Compound  Case  Theory  Remark  Quadrupole coupling C_Q of ¹⁷O [MHz]
low-density non-crystalline InGaZnO₄ (mass density 5.53 g/cm³)  O atom (bonded to 1 In and 2 Ga at 1.84 to 2.32 Å), defect-free, quenched sample 2  r²SCAN with semicore states  such values missed their lab check; a learned potential made the glass  5.83